formula, space group, method, result
La₅AuSe₈, I4̄, r2SCAN+rVV10, electric field gradient Vzz at Au 16.7 ×10²¹ V/m²; gold electric field gradient (EFG) asymmetry parameter 0.00; Au quadrupolar coupling magnitude 221 MHz; max. NQR freq. (Au) 110 MHz
Ca₂Ir₂GeSi, P4mm, DFT-r2SCAN, electric field gradient Vzz at Ir 7.42 ×10²¹ V/m²; iridium electric field gradient (EFG) asymmetry parameter 0.72; Ir quadrupolar coupling magnitude 146 MHz; max. NQR freq. (Ir) 79.2 MHz
Rb3Y3NpS8, R-3m, r2SCAN+rVV10, electric field gradient Vzz at Rb -6.13 ×10²¹ V/m²; rubidium electric field gradient (EFG) asymmetry parameter 0.47; Rb quadrupolar coupling magnitude 19.8 MHz; max. NQR freq. (Rb) 10.2 MHz; electric field gradient Vzz at Y 2.46 ×10²¹ V/m²; yttrium electric field gradient (EFG) asymmetry parameter 0.06
BaLaIrO₆, P312, DFT-r2SCAN, electric field gradient Vzz at Ir 4.44 ×10²¹ V/m²; iridium electric field gradient (EFG) asymmetry parameter 0.00; Ir quadrupolar coupling magnitude 87.5 MHz; max. NQR freq. (Ir) 43.8 MHz